First-principles data

crystal & symmetry & theory & result \\
\hline
AgLa6Se5 & #12 & r2SCAN+rVV10 & n(Se 4p) per atom summed over filled states 4.4; centroid of the occupied Se 4p PDOS (E_F = 0) -4.31 eV \\
ZnZr3Hf3Sb2 & #189 & r2SCAN & volume per atom 21.4 Å^3/atom \\
Rb2InTiCl6 & P21/c & r2SCAN+U+rVV10 & ⟨q_Bader⟩(Rb) 0.88 e; ⟨q_Bader⟩(In) 0.83 e; ⟨q_Bader⟩(Ti) 1.92 e; ⟨q_Bader⟩(Cl) -0.75 e \\
CoNbP & #62 & r2SCAN & plasma frequency ω_p 2.44 eV; RMS Fermi velocity 2.61 ×10⁵ m/s; ρ_0 × λ 23.3 ×10⁻¹⁶ Ω m²; minimum plasma energy ħω_p 2.34 eV; max. plasma freq. 2.56 eV; product of bulk resistivity and mean free path (ρ_0λ) along the optimal axis 20.1 ×10⁻¹⁶ Ω m² \\
Bi2ZnCaBa & #36 & r2SCAN+rVV10 & C44 14.0 GPa; C55 24.1 GPa; C66 38.3 GPa \\
PON & #1 & r2SCAN & distance to the convex hull 17 meV per atom; energy of cohesion 4.94 eV/atom; theoretical density 2.71 g cm⁻³ \\
CrNi2Se4 & #74 & HSE06 & calculated energy band gap 0.00 eV \\
Y3La2Si4 & #14 & r2SCAN & volume per atom 25.0 Å^3/atom \\
RhPS & P213 & r2SCAN & energy separation ΔE to the next valence band 0.00 eV \\
NbPuSr2O6 & #12 & r2SCAN & magnitude of the Pu spin magnetic moment with spin-orbit coupling 4.07 μB; total spin magnetization with SOC 4.85 μB per formula unit \\
NbCu2CsTe4 & #33 & r2SCAN+rVV10 & average Bader volume per Cs atom 39.1 Å3; average Bader volume per Cu atom 16.1 Å3; average Bader volume per Nb atom 16.8 Å3; average Bader volume per Te atom 41.4 Å3 \\
MnSn2O6 & P42/mnm & r2SCAN+U shifted to the HSE06 gap & refractive index at 589 nm (E ⊥ c) 2.26; n (E ∥ c, λ = 589 nm) 2.39 \\